Computed values

Task: estimate the PBE0-D3(BJ)//ωB97X-D3(BJ) result for the gas-phase dissociation SbH(tBu)2 → Sb(tBu)2 + H (remark: not checked against measurements).
Answer: BDE(0 K) 2.74 eV

Q: What does CCSD(T)//ωB97X-D3(BJ) give for the loss of NCO from NbF4(NCO) to give NbF4 in the gas phase (remark: not checked against measurements)?
A: The BDE(0 K) is 3.88 eV.

Q: What does r²SCAN-D4//ωB97X-D3(BJ) give for the gas-phase dissociation MnCp(CO)(PH3) → Mn(CO)(PH3) + Cp (remark: not checked against measurements; a ground state's spin is unsure)?
A: The BDE(0 K) is 3.64 eV.

Q: What does B2GP-PLYP-D3(BJ)//ωB97X-D3(BJ) give for the gas-phase dissociation Y(NMe2)2(OH) → Y(NMe2)2 + OH (remark: not checked against measurements)?
A: The BDE(0 K) is 5.36 eV.

Task: estimate the PBE0-D3(BJ)//ωB97X-D3(BJ) result for the gas-phase dissociation Ni(CO)2(NCMe) → Ni(CO)2 + MeCN (NCMe: acetonitrile) (remark: not checked against measurements).
Answer: BDE(0 K) 1.06 eV

Task: estimate the PBE0-D3(BJ)//ωB97X-D3(BJ) result for the gas-phase dissociation Mg(OiPr)2 → Mg(OiPr) + OiPr (remark: not checked against measurements).
Answer: BDE(0 K) 3.81 eV

Q: What does CCSD(T)//ωB97X-D3(BJ) give for the gas-phase dissociation TeCl(OSiMe3) → Te(OSiMe3) + Cl (remark: not checked against measurements)?
A: The BDE(0 K) is 2.69 eV.

Task: estimate the B2GP-PLYP-D3(BJ)//ωB97X-D3(BJ) result for the gas-phase dissociation BMe2(Me-amd) → BMe(Me-amd) + CH3 (Me-amd: N,N'-dimethylacetamidinato) (remark: not checked against measurements).
Answer: BDE(0 K) 3.38 eV

Q: What does PBE0-D3(BJ)//ωB97X-D3(BJ) give for the loss of CO from Fe(CO)3(PF3) to give Fe(CO)2(PF3) in the gas phase (remark: not checked against measurements; the double hybrid and the other functionals disagree; a ground state's spin is unsure)?
A: The BDE(0 K) is 1.58 eV.

Task: estimate the ωB97M-V//ωB97X-D3(BJ) result for the gas-phase dissociation PdCp2 → PdCp + Cp (remark: not checked against measurements; a ground state's spin is unsure; a structure keeps a stray imaginary mode).
Answer: BDE(0 K) 2.31 eV

Q: What does CCSD(T)//ωB97X-D3(BJ) give for the gas-phase dissociation BCl2(dmp) → BCl2 + dmp (dmp: 3-dimethylaminopropyl) (remark: not checked against measurements)?
A: The BDE(0 K) is 5.49 eV.

Task: estimate the B2GP-PLYP-D3(BJ)//ωB97X-D3(BJ) result for the gas-phase dissociation MnCp(C2Me2)(CO) → MnCp(CO) + MeC≡CMe (C2Me2: 2-butyne) (remark: not checked against measurements; a ground state's spin is unsure; spin-contaminated).
Answer: BDE(0 K) 1.33 eV

Q: What does r²SCAN-D4//ωB97X-D3(BJ) give for the gas-phase dissociation LaCl3(py) → LaCl2(py) + Cl (py: pyridine) (remark: not checked against measurements)?
A: The BDE(0 K) is 4.99 eV.

Q: What does ωB97M-V//ωB97X-D3(BJ) give for the gas-phase dissociation V(SiMe3)Cl3 → V(SiMe3)Cl2 + Cl (remark: not checked against measurements)?
A: The BDE(0 K) is 3.54 eV.

Q: What does PBE0-D3(BJ)//ωB97X-D3(BJ) give for the gas-phase dissociation La(NEtMe)2(OH) → La(NEtMe)(OH) + NEtMe (remark: not checked against measurements)?
A: The BDE(0 K) is 3.22 eV.

Q: What does CCSD(T)//ωB97X-D3(BJ) give for the gas-phase dissociation Si(CH2tBu)Cl3 → SiCl3 + CH2tBu (remark: not checked against measurements)?
A: The BDE(0 K) is 3.91 eV.

Task: estimate the r²SCAN-D4//ωB97X-D3(BJ) result for the gas-phase dissociation In(OH)(Me-amd)2 → In(OH)(Me-amd) + Me-amd (Me-amd: N,N'-dimethylacetamidinato) (remark: not checked against measurements).
Answer: BDE(0 K) 3.02 eV

Task: estimate the CCSD(T)//ωB97X-D3(BJ) result for the gas-phase dissociation TeMe(NEt2) → Te(NEt2) + CH3 (remark: not checked against measurements).
Answer: BDE(0 K) 2.05 eV

Q: What does ωB97M-V//ωB97X-D3(BJ) give for the loss of NiPr2 from AsH2(NiPr2) to give AsH2 in the gas phase (remark: not checked against measurements)?
A: The BDE(0 K) is 2.16 eV.

Q: What does CCSD(T)//ωB97X-D3(BJ) give for the gas-phase dissociation Co(CO)(NO)(CNMe) → Co(NO)(CNMe) + CO (CNMe: methyl isocyanide) (remark: not checked against measurements; some of this molecule's thresholds have a large triples correction)?
A: The BDE(0 K) is 1.69 eV.

Q: What does CCSD(T)//ωB97X-D3(BJ) give for the unimolecular decomposition of ReOF5(g) to ReF5(g) and O(g) (remark: not checked against measurements; some of this molecule's thresholds have a large triples correction)?
A: The BDE(0 K) is 5.07 eV.

Task: estimate the CCSD(T)//ωB97X-D3(BJ) result for the gas-phase dissociation Zr(allyl)Cl3 → ZrCl3 + allyl (remark: not checked against measurements).
Answer: BDE(0 K) 2.78 eV